Computed values

[r2SCAN meta-GGA] Ag2AuSn2 (P-1): formation energy = 0.0 eV/atom
[r2SCAN meta-GGA] tetragonal AlPd12Zr3 (P4/mmm): nearest neighbours (Pd–Al) = 2.74 Å, nearest neighbours (Pd–Pd) = 2.74 Å, nearest neighbours (Zr–Pd) = 2.78 Å
[r2SCAN meta-GGA] orthorhombic AgCaSi3Yb (Fmmm): electrons per atom (filled shells, Yb 5d) = 1.9, band centre from the Fermi level (filled shells, Yb 5d) = -3.91 eV, electrons per atom (filled shells, Yb 4f) = 13.8, band centre from the Fermi level (filled shells, Yb 4f) = -0.30 eV, electrons per atom (filled shells, Ag 4d) = 9.7, band centre from the Fermi level (filled shells, Ag 4d) = -6.02 eV
[r²SCAN+rVV10] cubic Cl6Cs2EuSn (Fm-3m): effective density of valence states at 300 K = 2.8e+21 per cm³, distance to the next valence band of its spin = 0.00 eV, distance to the valence top of the other spin = 2.63 eV
[r2SCAN meta-GGA] tetragonal GaMoRh6 (P4/mmm) (remark: metallic, and in good metals electrons carry most of the heat): electronic thermal conductivity by Wiedemann Franz at 300 K = 49 W/(m K), bulk over shear modulus = 1.94, longitudinal sound speed = 6.19 km/s, transverse sound speed = 3.42 km/s, mean sound speed = 3.81 km/s, Debye temperature = 472 K, minimum lattice thermal conductivity = 1.3 W/(m K)
[r2SCAN meta-GGA] W4Mo3 (I4/mmm): mean Bader charge (W) = -0.06 e, mean Bader charge (Mo) = 0.07 e
[r2SCAN meta-GGA] triclinic O12PbSc2Se4 (P1): mean Bader basin volume (Pb) = 23.9 Å³, mean Bader basin volume (Sc) = 8.4 Å³, mean Bader basin volume (Se) = 15.8 Å³, mean Bader basin volume (O) = 15.7 Å³
[r²SCAN+rVV10 shifted to the HSE06 gap] trigonal CaI2·6H2O (P321): refractive index at 589 nm (across c) = 1.75, refractive index at 589 nm (along c) = 1.70
[r2SCAN meta-GGA] tetragonal Al4GaPd (I41/amd): resistivity times mean free path along worst axis = 18.2 ×10⁻¹⁶ Ω m²
[r²SCAN+U] rhombohedral F6MnPt (R-3): energy above hull = 0.0 meV/atom, density = 5.71 g/cm³, formation energy with spin-orbit coupling = -2.147 eV/atom [observed: density = 5.64 g/cm³ (LiSbF6 type, powder)]
[HSE06 hybrid DFT] Rb3UF8 (I4/mmm): theoretical band gap = 3.4 eV
[r²SCAN+rVV10] Hg2NBr (P63/mmc): mean Bader charge (Hg) = 0.82 e, mean Bader charge (N) = -0.98 e, mean Bader charge (Br) = -0.65 e
[r2SCAN meta-GGA] trigonal Ga2Y3Zn (P-3m1): electrons per atom (filled shells, Ga 4p) = 2.4, band centre from the Fermi level (filled shells, Ga 4p) = -1.95 eV
[r²SCAN+rVV10] monoclinic In2SbSnTe4 (P2/m): interband ε2 (0.5 eV) = 33, interband ε2 (0.75 eV) = 29, interband ε2 (1 eV) = 44, interband ε2 (1.25 eV) = 57, interband ε2 (1.5 eV) = 45, interband ε2 (2 eV) = 38
[r2SCAN meta-GGA] monoclinic F6O2Re2Tl (C2/m): nearest neighbours (Re–O) = 1.86 Å, nearest neighbours (Re–F) = 1.92 Å, nearest neighbours (Tl–F) = 2.81 Å
[r²SCAN+rVV10 shifted to the HSE06 gap] triclinic C18H14Cl4N2O6 (P-1): onset of direct absorption at 1 per μm = 3.16 eV, theoretical onset above band gap = 0.10 eV, onset of direct absorption at 10 per μm = 4.54 eV, direct absorption at 589 nm = 0.00 per μm, efficiency of an ideal solar cell 0.5 μm thick by direct absorption = 1.3 %